Computed values

With PBEsol on HSE06 geometries, we obtain for Ag on Zn's site next to Na on Zn's site in wurtzite ZnO (P63mc) (charge -1, spin 1/2, about Cs symmetry, nucleus: Zn with 4 O at 1.92 to 1.97 Å, 3.27 Å from the atom with the most spin, mean of 2 alike) (remark: sensitive to the k-mesh) a ⁶⁷Zn quadrupolar coupling constant C_Q of -7.56 MHz and a net spin within the atom's Voronoi cell of 0.006 electrons. Calculations on a Zn dopant on a Ge site (Zn_{Ge}) in tetragonal GeO2 (charge +1, spin 3/2, about C2h symmetry, nucleus: Zn with 6 O at 1.95 to 2.06 Å, part of the defect, 2.06 Å from the atom with the most spin) with PBEsol on HSE06 geometries (remark: another electronic state than HSE06's; not a gapped ground state in this method) yield a ⁶⁷Zn quadrupolar coupling constant C_Q of 22.9 MHz and a net spin within the atom's Voronoi cell of 0.197 electrons. With PBEsol on HSE06 geometries, we obtain for the vacancy–Zn complex (V_{Al}–Zn_{Al}) in AlN (charge 0, spin 1, about Cs symmetry, nucleus: Zn with 4 N at 1.98 to 2.04 Å, part of the defect, 3.16 Å from the atom with the most spin) (remark: the ground state is unsure; may be spin-contaminated) a ⁶⁷Zn quadrupolar coupling constant C_Q of 20.1 MHz and a net spin within the atom's Voronoi cell of -0.027 electrons. With DD-PBE0 on HSE06 geometries, we obtain for Al on Ga's site next to Zn on Ga's site in wurtzite GaN (P63mc) (charge 0, spin 1/2, about C1 symmetry, nucleus: Zn with 4 N at 1.98 to 2.24 Å, part of the defect, 2.24 Å from the atom with the most spin) a ⁶⁷Zn quadrupolar coupling constant C_Q of 48.0 MHz and a net spin within the atom's Voronoi cell of 0.036 electrons. Calculations on the F–Li complex (F_{i}–Li_{Zn}) in monoclinic ZnGaInO4 (P2/m, no. 10) (Ga and Zn ordered in rows, charge +1, spin 3/2, about C1 symmetry, nucleus: Zn with 4 O at 1.94 to 1.98 Å, 4.22 Å from the atom with the most spin) with DD-PBE0 on HSE06 geometries yield a ⁶⁷Zn quadrupolar coupling constant C_Q of -6.43 MHz and a net spin within the atom's Voronoi cell of 0.003 electrons. With PBEsol on HSE06 geometries, we obtain for N on O's site next to Zn on Ga's site in beta-Ga2O3 (C2/m) (charge +3, spin 1/2, on the Ga site with 4 O at a mean 1.84 Å and the O site with 3 Ga at a mean 1.91 Å, about Cs symmetry, nucleus: Zn with 3 O at 1.85 to 1.92 Å, part of the defect, 2.35 Å from the atom with the most spin) a ⁶⁷Zn quadrupolar coupling constant C_Q of 56.3 MHz and a net spin within the atom's Voronoi cell of 0.029 electrons.